At the DFT (PBE) level, Li2Pt7Pd7 in Cm, #8 ((010) in-plane biaxial strain of -1.6%) shows a lattice constant a of 9.442 Å, a lattice constant b of 5.611 Å, a lattice constant c of 9.435 Å, a density of 14.95 g/cm³, a mean distance to the nearest neighbour of 2.727 Å and a shortest distance from Li to its first shell of neighbours of 2.715 Å.
At the DFT (PBEsol) level, CsAu in Pm-3m (on the lattice of RbAu) shows a hole mass (harmonic mean over directions) of 0.092 m_e.
At the DFT (PBE) level, NdLaAl2Si2 in Imm2, #44 shows a lattice constant a of 4.277 Å, a lattice constant b of 4.283 Å, a lattice constant c of 14.67 Å, a density of 4.861 g/cm³ and a mean distance to the nearest neighbour of 2.709 Å.
At the r2SCAN meta-GGA level, WTiO4 in Pmn21 (at 4 GPa) shows a density of states within about 0.4 eV of the Fermi level of 0.400 states/eV per atom.
Experimentally, unstrained Al2S3 (wurtzite) has a band gap of 4.1 eV (298 K). At the TASK level, aluminium sulfide in R-3c, #167 ((0001) in-plane biaxial strain of -1.5%) shows a theoretical band gap of 3.61 eV.
According to PBE+D3(BJ), SbNbTe4 in P-6m2, #187 (pressurized to 4 GPa) has a density of states within about 0.2 eV of the Fermi level of 0.795 states/eV per atom.
At the DFT (PBEsol) level, SnGe3Te4 in C2/m, #12 (uniaxially strained by -0.8% along [001]) (remark: doubtful: the gap is so narrow that the bands may be crossed or inverted) shows a theoretical smallest direct gap of 0.178 eV.
At the HSE06@PBE level, SiPCl in P1, #1 (uniaxially strained by -1.6% along [001]) shows a theoretical smallest direct gap of 1.508 eV.